First-principles data

HfMoPtS6 (space group P3m1) was studied in rVV10, where its elastic stiffness constant C33 equals 45.72 GPa, its elastic stiffness constant C44 equals 16.35 GPa and its ν_VRH equals 0.234. Within HSE, tetragonal CuPd₂Sc₃ (space group P4/mmm, no. 123) is found to have an elastic stiffness constant C33 of 176.3 GPa, an elastic stiffness constant C44 of 44.52 GPa, a ν_VRH of 0.298, an isotropic aggregate VP of 5.199 km s⁻¹, a shear sound speed (polycrystalline) of 2.789 km s⁻¹ and an elastic Debye temperature θD of 355.0 K. tetragonal VTiC (space group P4/nmm, no. 129) was studied in GGA-PBEsol, where its elastic stiffness constant C33 equals 364.5 GPa, its elastic stiffness constant C44 equals 123.4 GPa, its orientationally averaged unscreened plasma frequency equals 4.160 eV, its in-plane Drude plasma frequency equals 4.365 eV, its ħω_p,c equals 3.716 eV and its (ρλ)_avg over directions equals 9.315 10⁻¹⁶ Ω m². Ti4IrPt (space group P4/mmm) was studied in GGA-PBEsol, where its elastic stiffness constant C33 equals 241.2 GPa, its elastic stiffness constant C44 equals 117.0 GPa, its orientationally averaged unscreened plasma frequency equals 4.320 eV, its in-plane Drude plasma frequency equals 4.619 eV, its ħω_p,c equals 3.648 eV and its (ρλ)_avg over directions equals 12.37 10⁻¹⁶ Ω m². Within GGA-PBEsol, tetragonal CuMoNb (space group P4/nmm, no. 129) is found to have an elastic stiffness constant C33 of 308.6 GPa, an elastic stiffness constant C44 of 60.42 GPa, a ν_VRH of 0.369, an isotropic aggregate VP of 5.590 km s⁻¹, a shear sound speed (polycrystalline) of 2.544 km s⁻¹ and an elastic Debye temperature θD of 347.1 K. Within GGA-PBEsol, trigonal MgGeN₂ (space group P3m1, no. 156) is found to have an elastic stiffness constant C33 of 276.8 GPa, an elastic stiffness constant C44 of 54.61 GPa, a ν_VRH of 0.279, an isotropic aggregate VP of 7.340 km s⁻¹, a shear sound speed (polycrystalline) of 4.066 km s⁻¹ and an elastic Debye temperature θD of 589.4 K. tetragonal Al₂Ag₄La (space group I4/mmm, no. 139) was studied in GGA-PBEsol, where its elastic stiffness constant C33 equals 192.6 GPa, its elastic stiffness constant C44 equals 30.58 GPa, its ν_VRH equals 0.343, its isotropic aggregate VP equals 4.283 km s⁻¹, its shear sound speed (polycrystalline) equals 2.095 km s⁻¹ and its elastic Debye temperature θD equals 263.7 K. trigonal AlGa₂BSb₄ (space group P3m1, no. 156) was studied in HSE, where its elastic stiffness constant C33 equals 149.8 GPa, its elastic stiffness constant C44 equals 32.06 GPa, its ν_VRH equals 0.238, its empirically estimated Vickers hardness equals 5.838 GPa, its isotropic aggregate VP equals 4.621 km s⁻¹ and its shear sound speed (polycrystalline) equals 2.709 km s⁻¹.